formula & space group & theory & result \\
\hline
GaNi2LaN & Cmcm, No. 63 & r2SCAN meta-GGA & PDOS(EF) of lanthanum 5d orbitals per eV per atom of La 0.28; PDOS(EF) of lanthanum 4f orbitals per eV per atom of La 0.069; PDOS(EF) of nickel 3d orbitals per eV per atom of Ni 0.75; PDOS(EF) of gallium 4s orbitals per eV per atom of Ga 0.043; PDOS(EF) of gallium 4p orbitals per eV per atom of Ga 0.25; PDOS(EF) of nitrogen 2p orbitals per eV per atom of N 0.39 \\
Al2Cu & Pnma, No. 62 & r2SCAN meta-GGA & PDOS(EF) of copper 3d orbitals per eV per atom of Cu 0.068; PDOS(EF) of aluminum 3p orbitals per eV per atom of Al 0.23 \\
Hf2Te3 & P-1 & r2SCAN+rVV10 & PDOS(EF) of hafnium 5d orbitals per eV per atom of Hf 0.93; PDOS(EF) of tellurium 5s orbitals per eV per atom of Te 0.007; PDOS(EF) of tellurium 5p orbitals per eV per atom of Te 0.10 \\
PtLa6As2S3 & C2/m, No. 12 & r2SCAN+rVV10 & PDOS(EF) of lanthanum 5d orbitals per eV per atom of La 0.85; PDOS(EF) of lanthanum 4f orbitals per eV per atom of La 0.096; PDOS(EF) of platinum 5d orbitals per eV per atom of Pt 0.10; PDOS(EF) of arsenic 4s orbitals per eV per atom of As 0.001; PDOS(EF) of arsenic 4p orbitals per eV per atom of As 0.090; PDOS(EF) of sulfur 3p orbitals per eV per atom of S 0.062 \\
AgFeZr2 & P4/mmm, No. 123 & r2SCAN meta-GGA & PDOS(EF) of zirconium 4d orbitals per eV per atom of Zr 0.99; PDOS(EF) of iron 3d orbitals per eV per atom of Fe 0.58; PDOS(EF) of silver 4d orbitals per eV per atom of Ag 0.093 \\
TlCuOsO5 & C2/c & r2SCAN+U & PDOS(EF) of thallium 6s orbitals per eV per atom of Tl 0.066; PDOS(EF) of thallium 6p orbitals per eV per atom of Tl 0.021; PDOS(EF) of copper 3d orbitals per eV per atom of Cu 0.13; PDOS(EF) of osmium 5d orbitals per eV per atom of Os 0.27; PDOS(EF) of oxygen 2p orbitals per eV per atom of O 0.075 \\
AgIr4Sc5 & P4/mmm, No. 123 & r2SCAN meta-GGA & PDOS(EF) of scandium 3d orbitals per eV per atom of Sc 0.22; PDOS(EF) of iridium 5d orbitals per eV per atom of Ir 0.14; PDOS(EF) of silver 4d orbitals per eV per atom of Ag 0.041 \\
Sc6GeSb2Te3 & C2/m & r2SCAN meta-GGA & PDOS(EF) of tellurium 5p orbitals per eV per atom of Te 0.064 \\
Sc2ZrRu2 & Cmmm & r2SCAN meta-GGA & PDOS(EF) of scandium 3d orbitals per eV per atom of Sc 0.54; PDOS(EF) of zirconium 4d orbitals per eV per atom of Zr 0.30; PDOS(EF) of ruthenium 4d orbitals per eV per atom of Ru 0.19 \\
Bi4SeS2 & R-3m, No. 166 & r2SCAN+rVV10 & PDOS(EF) of bismuth 6s orbitals per eV per atom of Bi 0.004; PDOS(EF) of bismuth 6p orbitals per eV per atom of Bi 0.16; PDOS(EF) of selenium 4p orbitals per eV per atom of Se 0.017; PDOS(EF) of sulfur 3p orbitals per eV per atom of S 0.027 \\
RhNiLa & Imma, No. 74 & r2SCAN meta-GGA & PDOS(EF) of lanthanum 5d orbitals per eV per atom of La 0.44; PDOS(EF) of lanthanum 4f orbitals per eV per atom of La 0.056; PDOS(EF) of nickel 3d orbitals per eV per atom of Ni 0.70; PDOS(EF) of rhodium 4d orbitals per eV per atom of Rh 0.48 \\
AlPtLi2 & F-43m, No. 216 & r2SCAN meta-GGA & PDOS(EF) of platinum 5d orbitals per eV per atom of Pt 0.26; PDOS(EF) of aluminum 3p orbitals per eV per atom of Al 0.72 \\
Ti2VRu & P4/mmm & r2SCAN meta-GGA & PDOS(EF) of titanium 3d orbitals per eV per atom of Ti 0.81; PDOS(EF) of vanadium 3d orbitals per eV per atom of V 0.65; PDOS(EF) of ruthenium 4d orbitals per eV per atom of Ru 0.21 \\
Fe5Al2SiB2 & Pm & r2SCAN meta-GGA & PDOS(EF) of iron 3d orbitals per eV per atom of Fe 0.51; PDOS(EF) of aluminum 3p orbitals per eV per atom of Al 0.10; PDOS(EF) of silicon 3p orbitals per eV per atom of Si 0.076; PDOS(EF) of boron 2p orbitals per eV per atom of B 0.064 \\
Sr2Ni3RhSb4 & P-4m2 & r2SCAN meta-GGA & PDOS(EF) of strontium 4d orbitals per eV per atom of Sr 0.39; PDOS(EF) of nickel 3d orbitals per eV per atom of Ni 0.73; PDOS(EF) of rhodium 4d orbitals per eV per atom of Rh 1.00; PDOS(EF) of antimony 5s orbitals per eV per atom of Sb 0.065; PDOS(EF) of antimony 5p orbitals per eV per atom of Sb 0.42 \\
RhMo2 & I4/mmm, No. 139 & r2SCAN meta-GGA & PDOS(EF) of molybdenum 4d orbitals per eV per atom of Mo 0.40; PDOS(EF) of rhodium 4d orbitals per eV per atom of Rh 0.28 \\
Pt4PdMgAs & P4/mmm, No. 123 & r2SCAN meta-GGA & PDOS(EF) of palladium 4d orbitals per eV per atom of Pd 0.29; PDOS(EF) of platinum 5d orbitals per eV per atom of Pt 0.31; PDOS(EF) of arsenic 4s orbitals per eV per atom of As 0.032; PDOS(EF) of arsenic 4p orbitals per eV per atom of As 0.18 \\
Au3CoLa4 & P4/mmm, No. 123 & r2SCAN meta-GGA & PDOS(EF) of lanthanum 5d orbitals per eV per atom of La 0.98; PDOS(EF) of lanthanum 4f orbitals per eV per atom of La 0.13; PDOS(EF) of cobalt 3d orbitals per eV per atom of Co 0.38; PDOS(EF) of gold 5d orbitals per eV per atom of Au 0.10 \\
Al3Mo12Si & Pmmm, No. 47 & r2SCAN meta-GGA & PDOS(EF) of molybdenum 4d orbitals per eV per atom of Mo 0.57; PDOS(EF) of aluminum 3p orbitals per eV per atom of Al 0.18; PDOS(EF) of silicon 3p orbitals per eV per atom of Si 0.17 \\
RuMoSi & Pnma, No. 62 & r2SCAN meta-GGA & PDOS(EF) of molybdenum 4d orbitals per eV per atom of Mo 0.88; PDOS(EF) of ruthenium 4d orbitals per eV per atom of Ru 0.47; PDOS(EF) of silicon 3p orbitals per eV per atom of Si 0.076 \\
Cu3Ca2SrBaTlO9 & Pm, No. 6 & r2SCAN meta-GGA & PDOS(EF) of oxygen 2p orbitals per eV per atom of O 0.15 \\
Ag9Ga2Sn & P4/mmm & r2SCAN meta-GGA & PDOS(EF) of silver 4d orbitals per eV per atom of Ag 0.057; PDOS(EF) of gallium 4s orbitals per eV per atom of Ga 0.12; PDOS(EF) of gallium 4p orbitals per eV per atom of Ga 0.59; PDOS(EF) of tin 5s orbitals per eV per atom of Sn 0.11; PDOS(EF) of tin 5p orbitals per eV per atom of Sn 0.63 \\
Zn9Cu3Ti & C2/m, No. 12 & r2SCAN meta-GGA & PDOS(EF) of titanium 3d orbitals per eV per atom of Ti 1.76; PDOS(EF) of copper 3d orbitals per eV per atom of Cu 0.086; PDOS(EF) of zinc 3d orbitals per eV per atom of Zn 0.008 \\
MnAg4Se4 & I-42m, No. 121 & r2SCAN meta-GGA & PDOS(EF) of silver 4d orbitals per eV per atom of Ag 0.076; PDOS(EF) of manganese 3d orbitals per eV per atom of Mn 0.22; PDOS(EF) of selenium 4p orbitals per eV per atom of Se 0.31 \\